Mg on Ga's site next to Mn on Ga's site in wurtzite GaN [P63mc] (charge -1, spin 2, about Cs symmetry, nucleus: Ga with 4 N at 1.95 to 1.96 Å, 3.17 Å from the atom with the most spin, mean of 2 alike) was studied in r2SCAN on HSE06 geometries (remark: the isotropic part lacks core polarization; in a test radical the isotropic part was over 25% off the all-electron value), where its gallium-69 contact hyperfine constant equals 11.1 MHz and its ⁶⁹Ga anisotropic hyperfine parameter b (A∥ = a + 2b) equals 0.64 MHz.
Ca on Ga's site next to In on Ga's site in beta-Ga2O3 [C2/m] (charge 0, spin 1/2, on the Ga site with 6 O at a mean 2.00 Å and the Ga site with 6 O at a mean 2.00 Å, about C1 symmetry, nucleus: Ga with 6 O at 1.94 to 2.08 Å, 4.39 Å from the atom with the most spin) was studied in DD-PBE0 on HSE06 geometries (remark: the isotropic part lacks core polarization), where its gallium-69 contact hyperfine constant equals -8.16 MHz and its ⁶⁹Ga anisotropic hyperfine parameter b (A∥ = a + 2b) equals 0.71 MHz.